TaMo₃ (P4/mmm) was studied in SevenNet-l3i5 (machine-learned potential), where its volume equals 16.4 Å³ per atom.
Within PBE, HfTiGe2O8 (I-4m2) (on the lattice of HfZrGe2O8) is found to have a calculated direct band gap of 2.626 eV.
YSc2Al2N5 (Immm) was studied in rev-vdW-DF2, where its calculated VBM–CBM gap equals 0.51 eV.
PtSTe (P6₃mc) was studied in PBE+D3(BJ), where its DOS within ~0.2 eV of EF equals 0.535 states/eV per atom.
CoMnCS (Pmn2₁) was studied in MACE-MPA-0 (machine-learned potential) (remark: doubtful: it relaxed to a cell whose proportions differ from the given one's by over 8%), where its GH equals 35.98 GPa and its Young's modulus (Voigt–Reuss–Hill average) equals 97.45 GPa.
Within LAK, an atomically thin sheet of Bi₅SbSe₉ is found to have a calculated VBM–CBM gap of 1.27 eV.
Within PBE, antiperovskite Ca3SnO (Pm-3m) is found to have a ΔEf of -1.62 eV per atom.
VWCN (Pmm2) was studied in LDA, where its DOS within ~0.2 eV of EF equals 0.140 states/eV per atom.